Task: estimate the HISS + transition-state theory with r2SCAN prefactors result for Cl_i in a-In-Zn-O (In:Zn = 5:1) (averaged over sites) (remark: a learned potential made the glass; not checked against measurements; a lower hop is often missed; one hop doesn't show how mobile it is).
Answer: log10(rate/s⁻¹) of the lowest-barrier Cl hop to a new site, q = -1, T = 100 °C -5.6, log10(rate/s⁻¹) of the lowest-barrier Cl hop to a new site, q = -1, T = 250 °C -0.3 and log10(rate/s⁻¹) of the lowest-barrier Cl hop to a new site, q = -1, T = 400 °C 2.6

Q: What does r2SCAN + transition-state theory give for interstitial O2 in an amorphous In–Ga–Zn oxide with atomic ratio In:Ga:Zn = 3:2:1 (averaged over sites lining the voids) (remark: a learned potential made the glass; not checked against measurements; it may sooner change its charge at most sites; a lower hop is often missed; one hop doesn't show how mobile it is)?
A: The decimal logarithm of the lowest-barrier O2 hopping rate per second at 100 °C, charge 0 is -12.6, the decimal logarithm of the lowest-barrier O2 hopping rate per second at 250 °C, charge 0 is -5.5 and the decimal logarithm of the lowest-barrier O2 hopping rate per second at 400 °C, charge 0 is -1.6.

Q: What does HSE06 + transition-state theory with r2SCAN prefactors give for amorphous indium tin zinc oxide (In:Sn:Zn = 3:1:2 in atomic ratio) with interstitial hydrogen (averaged over sites) (remark: a learned potential made the glass; not checked against measurements)?
A: The log₁₀ Γ (Γ in s⁻¹), minimum-barrier O-to-O proton hop, charge +1, T = 100 °C is 5.8, the log₁₀ Γ (Γ in s⁻¹), minimum-barrier O-to-O proton hop, charge +1, T = 250 °C is 7.8 and the log₁₀ Γ (Γ in s⁻¹), minimum-barrier O-to-O proton hop, charge +1, T = 400 °C is 9.0.

Task: estimate the HSE06 (relaxed in HSE06) + transition-state theory with r2SCAN prefactors result for a-InGaZnO (In:Ga:Zn = 1:3:2) with one O atom replaced by Cl (averaged over sites) (remark: a learned potential made the glass; not checked against measurements; a lower hop is often missed; one hop doesn't show how mobile it is).
Answer: log10(rate/s⁻¹) of the lowest-barrier Cl hop to a new site, q = +1, T = 100 °C -5.9, log10(rate/s⁻¹) of the lowest-barrier Cl hop to a new site, q = +1, T = 250 °C -0.5 and log10(rate/s⁻¹) of the lowest-barrier Cl hop to a new site, q = +1, T = 400 °C 2.5

Q: What does HSE06 + transition-state theory with r2SCAN prefactors give for amorphous aluminum tin zinc oxide (Al:Sn:Zn = 1:2:4 in atomic ratio) with interstitial hydrogen (averaged over sites) (remark: a learned potential made the glass; not checked against measurements; a larger cell would probably lower r2SCAN's barrier at some sites)?
A: The log10 k_hop(100 °C) in s⁻¹, minimum-Ea transfer of H from a metal cation to a lattice oxygen giving OH, charge state -1 is 1.6, the log10 k_hop(250 °C) in s⁻¹, minimum-Ea transfer of H from a metal cation to a lattice oxygen giving OH, charge state -1 is 4.8 and the log10 k_hop(400 °C) in s⁻¹, minimum-Ea transfer of H from a metal cation to a lattice oxygen giving OH, charge state -1 is 6.7.

Q: What does HSE06 (relaxed in HSE06) + transition-state theory with r2SCAN prefactors give for interstitial H in amorphous In-Ga-Zn oxide (In:Ga:Zn = 5:1:3) (mean over sites) (remark: a learned potential made the glass; not checked against measurements)?
A: The log₁₀ Γ (Γ in s⁻¹), minimum-barrier O-to-O proton hop, charge +1, T = 250 °C is 6.6.

Q: What does r2SCAN + transition-state theory give for an O vacancy holding one H in amorphous In-Ga oxide (In:Ga = 2:1) (averaged over sites) (remark: a learned potential made the glass; not checked against measurements; in r2SCAN it would probably ionise first at some sites)?
A: The log10 k_hop(100 °C) in s⁻¹, minimum-Ea transfer of H from a metal cation to a lattice oxygen giving OH, charge state +1 is -1.3 and the log10 k_hop(250 °C) in s⁻¹, minimum-Ea transfer of H from a metal cation to a lattice oxygen giving OH, charge state +1 is 2.8.

Task: estimate the DD-PBE0 + transition-state theory with r2SCAN prefactors result for an O vacancy holding one H in amorphous In-Nb oxide (In:Nb = 5:1) (averaged over sites) (remark: a learned potential made the glass; not checked against measurements).
Answer: lg(k/s⁻¹) for the lowest-barrier H jump from metal to metal at 100 °C in charge state +1 -6.9, lg(k/s⁻¹) for the lowest-barrier H jump from metal to metal at 250 °C in charge state +1 -1.3 and lg(k/s⁻¹) for the lowest-barrier H jump from metal to metal at 400 °C in charge state +1 1.9

Q: What does HISS + transition-state theory with r2SCAN prefactors give for an O vacancy holding two H in amorphous InGaZnO4 (cooled at 270 K/ps) (averaged over sites) (remark: a learned potential made the glass; not checked against measurements; in r2SCAN it would probably ionise first at some sites)?
A: The log₁₀(k/s⁻¹), 2 M–H → M–H + hydroxyl via the lowest barrier, charge state 0, 100 °C is -5.9, the log₁₀(k/s⁻¹), 2 M–H → M–H + hydroxyl via the lowest barrier, charge state 0, 250 °C is -0.4 and the log₁₀(k/s⁻¹), 2 M–H → M–H + hydroxyl via the lowest barrier, charge state 0, 400 °C is 2.7.

Q: What does HISS + transition-state theory with r2SCAN prefactors give for an O vacancy that has trapped two H in amorphous Ga–Zn oxide of composition Ga:Zn = 2:1 (averaged over sites) (remark: a learned potential made the glass; not checked against measurements)?
A: The lg(k/s⁻¹) for the lowest-barrier H jump from metal to metal at 100 °C in charge state 0 is 0.7 and the lg(k/s⁻¹) for the lowest-barrier H jump from metal to metal at 250 °C in charge state 0 is 4.2.

Task: estimate the DD-PBE0 + transition-state theory with r2SCAN prefactors result for the O2 interstitial in amorphous In-Ga oxide with a cation ratio of In:Ga = 1:5 (averaged over sites lining the voids) (remark: a learned potential made the glass; not checked against measurements; only 4 of 8 sites gave a value; it may sooner change its charge at most sites; a lower hop is often missed; one hop doesn't show how mobile it is).
Answer: decimal logarithm of the lowest-barrier O2 hopping rate per second at 100 °C, charge 0 -15.7, decimal logarithm of the lowest-barrier O2 hopping rate per second at 250 °C, charge 0 -7.7 and decimal logarithm of the lowest-barrier O2 hopping rate per second at 400 °C, charge 0 -3.2

Q: What does HSE06 (relaxed in HSE06) + transition-state theory with r2SCAN prefactors give for amorphous indium gallium zinc oxide (In:Ga:Zn = 2:3:1 in atomic ratio) with interstitial fluorine (averaged over sites) (remark: a learned potential made the glass; not checked against measurements; a lower hop is often missed; one hop doesn't show how mobile it is)?
A: The log10(rate/s⁻¹) of the lowest-barrier F hop to a new site, q = -1, T = 100 °C is -2.0, the log10(rate/s⁻¹) of the lowest-barrier F hop to a new site, q = -1, T = 250 °C is 2.3 and the log10(rate/s⁻¹) of the lowest-barrier F hop to a new site, q = -1, T = 400 °C is 4.6.